DFT results

| Formula | Case | Method | Remark | Result |
|---|---|---|---|---|
| OH-terminated α-cristobalite SiO2(101) (single silanols, 4.9 nm⁻²) | ordered monolayer of the silanetriol C12H12O3Si (O-H* + R-Si(OH)3 → O-Si(OH)2R* + H2O, R = biphenyl-4-yl), 4.9 molecules per nm², 2 per cell | rev-vdW-DF2 | this kind of calculation missed its lab check; the silanes aren't cross-linked; includes a rearrangement of the surface | height of the monolayer's topmost atom above that of the uncoated surface, excluding hydrogen atoms 10.1 angstrom |
| hydroxylated (0001) surface of α-Al2O3 at a bridging OH coverage of 15.3 nm⁻² | gain peak (mostly the O-H stretch of weakly hydrogen-bonded OH bonded to two Al) in the infrared difference spectrum (after less before, reacting groups only, field normal to the surface, 20 cm-1 line width) of the step O-H* + MoCl5 → O-MoCl4* + HCl, 1.4 nm² cell | r²SCAN+rVV10 | not checked against measurements; the product may have lower forms | integrated absorption intensity A gained per cell, as for one IR line of equal height 230 km/mol |
| aqueous conversion of [VO2(H2O)4]⁺ and C4H6O6 into [VO2(C4H6O6)(H2O)3]⁺ and H2O | ligand, in any protonation state: L-tartrate | PBE0-D3(BJ)/SMD//B3LYP-D4 with 12 explicit outer waters | not checked against measurements, and ωB97M-V/SMD's mean absolute error on binding constants is 1.8 log units | base-10 logarithm of the equilibrium constant at 25 °C -1.8 |
| an O vacancy in amorphous In-Ga-Zn oxide (In:Ga:Zn = 2:1:2) | 161-atom sample no. 1, Fermi level at the conduction band minimum, against ½O2 | HISS | a learned potential made the glass; not checked against measurements | min. E_f over sites (charge state +2) 2.72 eV; min. E_f over sites (charge state 0) 3.07 eV |